First-principles data

crystal; space group; system; functional; remark; result; measured
trigonal BaMgCu2P2; No. 164; -; DFT (r2SCAN); -; "unit-cell edge length a 4.065 Å; lattice constant c 7.851 Å; density 5.182 g/cc; mean distance to the closest neighbouring atom 2.573 Å; shortest bond length from Cu to its first coordination sphere 2.362 Å; d_max from Cu to its first coordination shell 2.362 Å"; -
trigonal WAlN2; No. 156; -; hybrid DFT (HSE06); -; "N(E) within ~0.2 eV of EF 0.555 states/eV per atom; average vF 2.795 10⁵ m/s; VRH shear modulus G 112.8 GPa; polycrystalline Young's modulus (Hill) 296.8 GPa; elastic modulus C11 410.2 GPa; elastic modulus C12 175.0 GPa"; -
tetragonal WNb2Al; No. 123; -; hybrid DFT (HSE06); -; "elastic modulus C13 144.4 GPa; elastic modulus C33 291.7 GPa; elastic modulus C44 101.5 GPa; VRH Poisson's ratio 0.308; longitudinal wave velocity of the polycrystalline aggregate 5.628 km s⁻¹; polycrystalline transverse sound velocity 2.965 km s⁻¹"; -
La4Ti2MgZnN2; I4/mmm; -; hybrid DFT (HSE06); -; formation energy from the elements -0.8 eV/atom; -
SiSe2; I-42d; -; rSCAN; doubtful: it includes the strain energy of another functional's geometry; formation energy from the elements -0.5 eV/atom; SiSe2 (phase not stated): formation enthalpy -177.6 kJ/mol (single crystal, 298.15 K, fluorine combustion calorimetry)
trigonal ordered Hg0.25Zn0.75Se0.75Te0.25; No. 156; -; mTASK; -; harmonic average of the effective mass of holes over crystal directions 0.285 m₀; -
monoclinic Li2BiSbSe4; No. 10; lattice parameters set to Li2BiSbS4 values; r²SCAN+D3(BJ); without LO-TO splitting; ω_max(Γ) 306 cm⁻¹; -
monoclinic Ta3TiC2; No. 6; -; hybrid DFT (HSE06); -; N(E) within ~0.2 eV of EF 0.412 states/eV per atom; -
MgSe; P42/mnm; +1.12% shear strain between [001] and [110]; DFT (r2SCAN); -; "lowest Γ-point phonon frequency excluding acoustic modes (imaginary reported as negative) 14.18 cm⁻¹; direction-averaged lattice contribution to the thermal conductivity at 300 K 10.03 W/mK; 300 K lattice thermal conductivity (LTC) transverse to the c axis 8.916 W/mK; c-axis component of the lattice thermal conductivity tensor at 300 K 12.25 W/mK; κl,avg (300 K, no isotope scattering) 10.52 W/mK"; -
rhombohedral ordered HgS0.25Se0.25Te0.5; No. 166; pressurized to 1.5 GPa; PET-MAD-S 1.6 (machine-learned potential); -; lowest Γ-point phonon frequency excluding acoustic modes (imaginary reported as negative) -84.38 cm⁻¹; -
InFeB2O6; R-3; +2% uniaxial strain along [11-20], other dimensions held; DFT (r2SCAN); not the ground state; lowest Γ-point phonon frequency excluding acoustic modes (imaginary reported as negative) 174.5 cm⁻¹; -
tetragonal AgGaSnS4; No. 82; -; DFT (PBEsol); -; "elastic modulus C13 30.49 GPa; elastic modulus C33 51.61 GPa; elastic modulus C44 25.93 GPa; VRH Poisson's ratio 0.282; longitudinal wave velocity of the polycrystalline aggregate 3.622 km s⁻¹; polycrystalline transverse sound velocity 1.995 km s⁻¹"; -
BaCu2; P6/mmm; on the lattice of BaAu2; DFT (r2SCAN); -; "N(E) within ~0.2 eV of EF 0.374 states/eV per atom; average vF 5.576 10⁵ m/s"; -
rhombohedral ordered Rb2Se0.5Te0.5; No. 166; -; vdW-DF3-opt1; -; incompressibility 15 GPa; -
tetragonal MgIn2SnAs4; No. 121; (001) in-plane biaxial strain of +1.5%; DFT (LDA); -; "strain energy per atom 2.492 meV atom⁻¹; average in-plane normal stress (+ tensile, − compressive) 0.988 GPa"; -
cubic Ba2AuSb; No. 225; (001) in-plane biaxial strain of +3%; DFT (r2SCAN); -; volume per atom 37 Å3/atom; -
monoclinic Sc4Mn5RuSn2; No. 12; -; r²SCAN+rVV10; doubtful: it includes the strain energy of another functional's geometry; formation energy from the elements -0.3 eV/atom; -
tetragonal NaMgSb; No. 129; -; PET-OMat-S (machine-learned potential); -; "direction-averaged lattice contribution to the thermal conductivity at 300 K 1.648 W/mK; 300 K lattice thermal conductivity (LTC) transverse to the c axis 1.891 W/mK; c-axis component of the lattice thermal conductivity tensor at 300 K 1.162 W/mK; κl,avg (300 K, no isotope scattering) 1.684 W/mK"; -
rhombohedral Pd3WSe5; No. 146; -; optB86b-vdW; -; N(E) within ~0.2 eV of EF 0.477 states/eV per atom; -
orthorhombic BaCu; No. 63; lattice parameters set to BaZn values; N12; -; calculated band gap Eg 0.0 eV; -
tetragonal La6Pb3O2; No. 139; lattice parameters set to La6Sn3O2 values; DFT (r2SCAN); -; N(E) within ~0.4 eV of EF 0.493 states/eV per atom; -
tetragonal LiAgGa2S4; No. 121; -; hybrid DFT (HSE06); -; calculated minimum direct band gap 2.636 eV; -
monoclinic ordered SrTe0.6S0.2Se0.2; No. 8; -; SevenNet-0 (machine-learned potential); -; incompressibility 35 GPa; -
NaCl-type silver(I) iodide; -; -; DFT (r2SCAN); -; "VRH shear modulus G 11.85 GPa; polycrystalline Young's modulus (Hill) 32.30 GPa; elastic modulus C11 57.54 GPa; elastic modulus C12 29.88 GPa; elastic modulus C44 10.69 GPa; largest normal-mode wavenumber at the simulation cell's Brillouin-zone center 102.4 cm⁻¹"; AgI (β, P63mc): shear modulus 4.4 GPa, Young's modulus 12 GPa